Calculated properties

| compound | space group | case | theory | remark | result |
|---|---|---|---|---|---|
| RaBiO2I | No. 63 | Se-on-I substitution, site fraction 1/8 | hybrid DFT (HSE06) | - | lattice parameter a 6.182 Å; lattice constant b 14.89 Å; unit-cell edge length c 5.850 Å; ⟨d⟩ from the doped site to its 21 NNs 4.153 Å; relative change in mean atomic volume -0.441 % |
| HfNb3C2N2 | No. 8 | neutral C-site vacancy (next to 2 Hf and 4 Nb), 32-atom supercell, referenced to the pure elements | PET-OMat-S (machine-learned potential) | - | formation energy E_f 0.96 eV |
| Ti3SiN2 | No. 194 | Ge-on-Si substitution, site fraction 1/8 | hybrid DFT (HSE06) | - | substitution energy E_sub 0.16 eV |
| Cs2KRbHg2Te2 | P4222 | - | WC | doubtful: it includes the strain energy of another functional's geometry | energy relative to the composition-weighted average of CsRbHgTe and CsKHgTe in their P4222 forms 6.938 meV atom⁻¹ |
| RbCdZrF7 | No. 63 | Cs-on-Rb substitution, site fraction 1/4 | HISS | - | theoretical maximum gap around the Fermi energy 8.620 eV; theoretical ε(lowest unoccupied) − ε(highest occupied) 8.620 eV |
| ZrSnS2Se2 | No. 164 | Sb-on-Sn substitution, site fraction 1/4 | HSE06+D3(BJ) | doubtful | total spin moment m_s of the cell 0.500 μB; max. atomic spin moment m_s 0.096 μB |
| MoN | P63/mmc | Zn substituting for Mo (site 1 of 2), 6.25% Zn | hybrid DFT (HSE06) | - | N(E) within ~0.4 eV of E_F 0.272 states/eV per atom |
| TiCoSn | No. 62 | Zn-on-Sn substitution, site fraction 1/8 | DFT-PBEsol | - | substitution energy E_sub 1.01 eV |
| CsNa2H2F | Immm | (010) surface, 11.5 Å film | DFT-PBEsol | - | IP 3.83 eV |
| RuB | No. 187 | vanadium-on-Ru substitution, site fraction 1/18 | hybrid DFT (HSE06) | - | substitution energy E_sub 1.01 eV |
| KSe | P-62m | neutral K vacancy (site 1 of 2), 36-atom cell | DFT (r2SCAN) | - | mean outward NN displacement Δr around the defect 0.115 Å; largest displacement magnitude among host-lattice atoms 0.191 Å |
| MgZr3Sc3Sn | Pm | - | DFT-PBEsol | - | V/N 21.9 Å^3/atom |